LiAs2O3Cl (space group Cm) was studied in DFT-HSE06, where its theoretical direct gap Eg^dir equals 5.32 eV.
LiO3 (space group Imm2) was studied in DFT-HSE06, where its theoretical direct gap Eg^dir equals 3.33 eV.
Cl6MnRb2V (space group Fm-3m) was studied in DFT-PBE, where its theoretical direct gap Eg^dir equals 0.83 eV.
Within DFT-HSE06, BaCuSb (space group P6_3/mmc) is found to have a theoretical direct gap Eg^dir of 0.76 eV, a ρ of 6.07 g cm⁻³ and an energy relative to competing phases of -77 meV atom⁻¹.
Br6LaRb3 (space group R-3c) was studied in DFT-r2SCAN, where its theoretical direct gap Eg^dir equals 4.59 eV.
Within HSEsol, BaCuSe3Y (space group P2_1/m) is found to have a theoretical direct gap Eg^dir of 1.43 eV, a ρ of 5.55 g cm⁻³ and an energy relative to competing phases of 27 meV atom⁻¹.
Li2LaAgP2 (space group P3m1) was studied in DFT-HSE06, where its theoretical direct gap Eg^dir equals 1.73 eV.
BaGeOS2 (space group Ama2) was studied in DFT-HSE06, where its theoretical direct gap Eg^dir equals 4.29 eV.
BiF6GaK2 (space group P2/m) was studied in DFT-HSE06, where its theoretical direct gap Eg^dir equals 0.66 eV.
Within DFT-r2SCAN, BiCsO2 (space group P2_1/c) is found to have a theoretical direct gap Eg^dir of 2.98 eV.
Within DFT-HSE06, Co2O2(SO4)·3H2O (space group Cc) is found to have a theoretical direct gap Eg^dir of 4.00 eV and a ρ of 3.25 g cm⁻³.
Within DFT-r2SCAN, Ge8SiSn (space group I-4m2) (nonmagnetic calculation) is found to have a theoretical direct gap Eg^dir of 0.28 eV.
Within DFT-HSE06, Cl6LiTl2Y (space group Fm-3m) is found to have a theoretical direct gap Eg^dir of 5.33 eV.
CuLaO3 (space group Imma) was studied in DFT-r2SCAN, where its theoretical direct gap Eg^dir equals 0.90 eV.
Within DFT-HSE06, As2BaP (space group C2/m) is found to have a theoretical direct gap Eg^dir of 1.44 eV.
NO2 (space group P-3m1) was studied in r2SCAN+rVV10, where its theoretical direct gap Eg^dir equals 0.79 eV.
Within r2SCAN+rVV10, AuCs2F6Na (space group P4/mmm) is found to have a theoretical direct gap Eg^dir of 0.44 eV.
Within DFT-HSE06, AsF6Rb (space group Fm-3m) is found to have a theoretical direct gap Eg^dir of 8.44 eV.
Within DFT-HSE06, AsHgO3 (space group P-31m) is found to have a theoretical direct gap Eg^dir of 2.92 eV.
Within DFT-r2SCAN, I2O6Sr (space group C2/c) is found to have a theoretical direct gap Eg^dir of 4.34 eV.
PbSr2 (space group Fm-3m) was studied in DFT-HSE06, where its theoretical direct gap Eg^dir equals 0.86 eV.
Within DFT-HSE06, I2InK (space group P4/mmm) is found to have a theoretical direct gap Eg^dir of 2.08 eV.
Within DFT-HSE06, Bi4Cs4SnZr (space group I222) is found to have a theoretical direct gap Eg^dir of 0.85 eV and a ρ of 5.30 g cm⁻³.
C2N2O2Sr (space group P2_1/c) was studied in DFT-HSE06, where its theoretical direct gap Eg^dir equals 3.83 eV.